Crystal & Symmetry & System & Theory & Remark & Result \\
\hline
Zr4GeSb7 & Pm & (001) in-plane biaxial strain of +1.6%, no out-of-plane cell relaxation & r²SCAN & doubtful: two programs disagree under PBEsol & strain energy Es 8.070 meV atom⁻¹ \\
Nb4S5Se3 & P3m1 & biaxial ε∥ = +2%, (0001) plane & r2SCAN+D3(BJ) & - & strain energy Es 11.15 meV atom⁻¹; mean in-plane stress (negative in compression) 4.281 GPa \\
HfZrGe2O8 & P2 & +3.38% shear deformation between [010] and [001] & GGA-PBEsol & - & strain energy Es 1.226 meV atom⁻¹; shearing stress (τ) 1.058 GPa \\
TiO2 & P3221 & +1.6% strain along [1-100], no Poisson relaxation & PET-MAD-S 1.6 (machine-learned potential) & - & strain energy Es 1.462 meV atom⁻¹; σ_uniaxial (tensile > 0) 1.494 GPa \\